formula  case  theory  remark  mean overall electron spin resonance rms line width due to In, Ga and H hyperfine structure across 33 sites [mT]  total In, Ga and H hyperfine broadening of the ESR signal (1σ), lowest of 33 sites [mT]  rms width of the whole ESR spectrum from In, Ga and H hyperfine splittings (largest of 33 sites) [mT]  1σ dispersion across 33 sites of the root-mean-square width of the complete electron paramagnetic resonance spectrum from In, Ga and H hyperfine couplings [mT]
low-density a-InGaZnO4 (ρ = 4.75 g/cm³)  O vacancy (charge +1)  HSE06 on r2SCAN geometries  not checked against measurements; a learned potential made the glass; such forms are almost never the stable ones; some sites may ionize in a larger cell  302.5  53.1  738.4  183.8